Calculated properties

Crystal  Space group  System  experiment  Theory  Remark  Result
Si2CGe(010) slab  Cm  film thickness 8.5 Å  -  PBEsol  -  average nearest-neighbor distance ⟨dNN⟩ 1.988 Å; separation of the film's two opposite outermost atomic planes 8.213 Å; shortest interatomic distance 1.781 Å
Al3In5O12  P1  -  -  PBEsol  doubtful: it includes the strain energy of another functional's geometry  formation energy per atom -2.2 eV per atom
rutile-type IrO2  -  point defect Sn_Ir, on 1 of 8 sublattice sites  -  PBEsol  -  lattice constant a 4.519 Å; c-axis length 3.178 Å; average distance from the dopant site to its 6 nearest neighbors 2.042 Å; per-atom volume change ΔV/V0 1.947 %
YSc4N5  R-3m  point defect V_N^{0} (site 2 of 3), simulation box of 30 atoms  -  SCAN  -  theoretical largest Eg near the Fermi energy 0.861 eV; theoretical occupied-unoccupied gap 0.000 eV
ordered In0.75Ga0.25Te0.25Se0.75  P3m1  point defect Sb_Te, on 1 of 4 sublattice sites  -  PBEsol+D3  doubtful: the moment doesn't fit the electron count, so bands are partly filled on this k-mesh  net μ_spin per cell 0.575 μ_B; maximum atom-resolved spin moment 0.234 μ_B
orthorhombic PtSi(001) slab  -  film thickness 12.0 Å  -  PBE  -  electronic DOS in a window of about ±0.2 eV centered on the Fermi energy 0.298 states/eV per atom
ZrNCl  -  sheet  -  PBE0@PBE  -  theoretical largest Eg near the Fermi energy 3.863 eV; theoretical occupied-unoccupied gap 3.863 eV
CoAuCuIn  F-43m  -  -  AM05  doubtful  cell volume per atom 15 Å³/atom
Na3AgLi4S4  P-43m  -  -  PBE  -  formation energy per atom -1.0 eV per atom
rhombohedral SbI3  -  point defect Ge_Sb, (0001)-oriented, in-plane biaxial strain of -0.5%, 1 of 8 sites doped  -  PBEsol+D3  doubtful: it includes the strain energy of another functional's geometry  substitution energy E_sub 0.6 eV
ThAu2Al2  P4/nmm  point defect Au_Th^{0}, 30-atom supercell, elemental reference states  -  PET-OMat-S (machine-learned potential)  -  formation enthalpy 3.4 eV
ordered Hf0.5Zr0.5N  P4/nmm  -  -  PBEsol  -  lattice constant a 3.200 Å; c-axis length 9.037 Å
CdTaVO6(010) slab  Cm  film thickness 5.5 Å  -  PBE  doubtful: it includes the strain energy of another functional's geometry  γ_surf 0.7 J/m²
6H-CdI2  P3m1  two-dimensional structure, 3-layer-thick film  -  PBEsol+D3(BJ)  -  valence band maximum below the vacuum level 6.1 eV
GeSb2Te4  -  point defect V_Te^{0} (next to 6 Sb) in a sheet, 28-atom supercell, elemental reference states  -  r²SCAN  doubtful: it includes the strain energy of another functional's geometry  formation enthalpy 1.6 eV
ordered TiSi0.75Ge0.25  Fmmm  point defect V_Ti^{0} (site 2 of 2), simulation box of 32 atoms  -  PBE  -  electronic DOS in a window of about ±0.4 eV centered on the Fermi energy 0.686 states/eV per atom
C40 CrSi2  P6222  (0001) surface, 6.4 Å film  CrSi2 (C40, P6222): work function = 3.9 eV  PBEsol  doubtful  E_vac − EF 4.3 eV
Zn3GeO4  R3m  point defect V_Zn^{0} (site 3 of 3), 32-atom supercell, elemental reference states  -  rev-vdW-DF2  doubtful: the cells may differ in a second way, such as a distortion that only some of them made, so their differences needn't come from the stated change  formation enthalpy 0.6 eV
CrMn2O6  -  sheet  -  PBEsol  -  maximum atom-resolved spin moment 2.828 μ_B
Bi2Sb2Se3Te3  -  sheet  -  LDA  doubtful  CBM depth below vacuum 4.8 eV
CsKO  F-43m  (110) surface, 4.7 Å film  -  HSE06@PBE  -  theoretical minimum direct band gap 2.279 eV
SrCu2O2  Fddd  Ba substituting for Sr, 1 in 6  -  PBE+D3(BJ)  doubtful: it includes the strain energy of another functional's geometry  substitution energy E_sub 0.3 eV
InGa2Al3N6  P3m1  point defect Ge_Ga (site 1 of 2), on 1 of 6 sublattice sites  -  PBEsol  doubtful  net μ_spin per cell 0.117 μ_B; maximum atom-resolved spin moment 0.007 μ_B
MoSSe  Cm  two-dimensional structure, 1 monolayer  -  PBE+D3(BJ)  -  cleaving energy 0.5 J/m²